Calculated properties

gas-phase ligand exchange Ru(acac)2(CO)2 + SiH(CH3)3 → RuH(acac)(CO)2 + Si(CH3)3(OC(CH3)(CHC(CH3)(O))), acac: acetylacetonate; transition-state theory with Eckart tunneling on r²SCAN-D4//ωB97X-D3(BJ) (remark: not checked against measurements; part of the path wasn't followed, so the barrier may be higher); log10 of the high-pressure-limit rate constant (cm³ molecule⁻¹ s⁻¹) at 100 °C -26.3; log10 of the high-pressure-limit rate constant (cm³ molecule⁻¹ s⁻¹) at 200 °C -24.0; log10 of the high-pressure-limit rate constant (cm³ molecule⁻¹ s⁻¹) at 300 °C -22.5; log10 of the high-pressure-limit rate constant (cm³ molecule⁻¹ s⁻¹) at 400 °C -21.5
the gas-phase protolysis SiHCl3 + CH3CH2OH → SiCl3OCH2CH3 + H2; transition-state theory with Eckart tunneling on CCSD(T)//ωB97X-D3(BJ) (remark: the same calculation in ωB97M-V missed its lab check on rates); log10 of the high-pressure-limit rate constant (cm³ molecule⁻¹ s⁻¹) at 100 °C -31.2; log10 of the high-pressure-limit rate constant (cm³ molecule⁻¹ s⁻¹) at 200 °C -27.9; log10 of the high-pressure-limit rate constant (cm³ molecule⁻¹ s⁻¹) at 300 °C -25.7; log10 of the high-pressure-limit rate constant (cm³ molecule⁻¹ s⁻¹) at 400 °C -24.1